## Ba5SrZn2 (I4/mmm)
BEEF-vdW results
density of states within about 0.4 eV of the Fermi level: 1.265 states/eV per atom
energy of mixing from Sr3Zn and Ba3Zn in the P4/mmm structure: -4.143 meV/atom

## ZrSn2S5Se (Cm)
r²SCAN+rVV10 results
lowest optical phonon at the zone centre (negative if imaginary): 37.72 cm⁻¹

## ZnPSeS2 (C2/m)
r²SCAN+D3(BJ) results
remark: without LO-TO splitting
highest zone-center phonon: 565 cm⁻¹

## ThTeF2 (Pmmn, orthorhombic), -1.6% strain applied along the [001] axis
Hartree-Fock results
remark: without LO-TO splitting
highest zone-center phonon: 390 cm⁻¹

## Ti2Ru3IrAl2 (I-4m2)
PET-MAD-S 1.6 (machine-learned potential) results
bulk modulus: 199 GPa

## Ba2Au3Ge (Pmm2, orthorhombic)
GGA-PBEsol results
bulk modulus: 52 GPa

## AgCu2Sn (P4mm, tetragonal)
HSE results
bulk modulus: 85 GPa

## In2Ga5As7 (I-4m2, tetragonal)
GGA-PBEsol results
formation energy: -0.26 eV per atom

## BaPt2As2 (I4/mmm, tetragonal)
GGA-PBEsol results
formation energy: -0.76 eV per atom

## CuZn2AlTe4 (I-42m, tetragonal)
GGA-PBEsol results
electron effective mass: 0.09 electron masses

## Ca6HfSe5S3 (Fmm2, orthorhombic)
MACE-MPA-0 (machine-learned potential) results
formation energy: -1.96 eV per atom

## CsLi2Au3Br6 (C2/m)
GGA-PBEsol results
remark: doubtful
hole mass (harmonic mean over directions): 2.198 m_e

## Sr2SeI2 (P-3m1, trigonal)
HSE06+D3 results
volume: 39.7 Å³ per atom

## PdSi2 (Pnnm, orthorhombic)
GGA-PBEsol results
bulk modulus: 146 GPa

## YAuZnIn (F-43m)
GGA-PBEsol results
formation energy: -0.56 eV per atom

## Po3Se2S4 (P1)
LDA results
remark: doubtful: it relaxed to a cell whose proportions differ from the given one's by over 8%
formation energy: -0.07 eV per atom

## HfZr3P2 (I4mm, tetragonal)
HSE results
density of states within about 0.2 eV of the Fermi level: 0.447 states/eV per atom

## NaF2H (P6_3/mmc, hexagonal)
QSGW+BSE results
binding energy of the lowest direct exciton: 2.545 eV
energy of the lowest bright exciton: 11.49 eV
refractive index at 589 nm with excitons: 1.263
lab value: NaF2H (R-3m): refractive index 1.26 (at 589 nm, middle principal value)

## CaAlF6 (Fm-3m), +1.5% uniaxial strain along [111], other dimensions held
GGA-PBEsol results
theoretical band gap: 0.00 eV

## YZn3Ga4 (P4/mmm, tetragonal)
PET-OMat-S (machine-learned potential) results
shear modulus (Hill average): 23.37 GPa
Young's modulus (Hill average): 62.45 GPa
elastic constant C11: 87.91 GPa
elastic constant C12: 39.55 GPa
elastic constant C13: 54.46 GPa
elastic constant C33: 109.4 GPa

## HfCo2Ga (Fm-3m)
r²SCAN results
density: 11.33 g/cm³
mean distance to the nearest neighbour: 2.593 Å
lattice constant a: 5.987 Å
mean distance from the Hf site to its 8 nearest neighbours: 2.593 Å
lab value: a = 6.032 Å (L2_1)

## C15 TiCr2
TM results
density of states within about 0.2 eV of the Fermi level: 0.525 states/eV per atom

## Os2O5 (C2/m, monoclinic)
rSCAN results
density of states within about 0.2 eV of the Fermi level: 0.320 states/eV per atom

## NbW3CN3 (Pmm2, orthorhombic)
r²SCAN+SOC results
volume: 10.4 Å³ per atom

## ZnCd4SSe4 (Imm2)
SCAN+rVV10 results
volume: 26.4 Å³ per atom

## Cu2InGaSe2Te2 (C2, monoclinic), biaxial ε∥ = -1.5%, (001) plane
r²SCAN results
lowest optical phonon at the zone centre (negative if imaginary): 54.45 cm⁻¹

## ZrTaSi (I4/mmm, tetragonal), sheared by +4.5% between the [001] and [100] axes
PET-MAD-S 1.6 (machine-learned potential) results
remark: without LO-TO splitting
highest zone-center phonon: 331 cm⁻¹

## Rb2VI3F (Immm, orthorhombic), in the unit cell of K2VI3F
GGA-PBEsol results
remark: without LO-TO splitting
highest zone-center phonon: 341 cm⁻¹

## La2HfZrO7 (Cm, monoclinic), at 10 GPa
r²SCAN results
remark: without LO-TO splitting
highest zone-center phonon: 686 cm⁻¹

## Mg4Cd2TeSe5 (P1, triclinic)
revTPSS results
hole mass (harmonic mean over directions): 0.456 m_e

## Sr3PdAs4 (Immm)
PET-OMAD-S (machine-learned potential) results
formation energy: -0.91 eV per atom

## Mg2ZnCd2O5 (Imm2)
MS-PBEl results
hole mass (harmonic mean over directions): 1.265 m_e
energy of mixing from Mg2Zn3O5 and Mg2Cd3O5 in the Imm2 structure: 0.710 meV/atom